Simulation summary

Crystal & Space group & System & Theory & Result \\
\hline
C14 Ti2Ni3Si & - & - & r2SCAN & shear modulus μ 108 GPa; E-modulus 275 GPa \\
Al5 Ge1 & Cmmm & (021) slab & r2SCAN & work function 4.21 eV \\